DFT results

Cu (Fm-3m), ordered substitutional alloy with Si occupying 1/16 of the Cu sites, charge-neutral Cu15Si supercell (Im-3m) / PBEsol / average cell edge a reduced to the host unit cell 3.568 Å
Mo (Im-3m), ordered substitutional alloy with Si occupying 1/16 of the Mo sites, Mo15Si (Pm-3m), neutral cell / r2SCAN / average cell edge a reduced to the host unit cell 3.137 Å
Ge (Fd-3m), ordered substitutional alloy with S occupying 1/16 of the Ge sites, neutral Ge15S supercell, space group R3m / PBEsol / average cell edge a reduced to the host unit cell 5.705 Å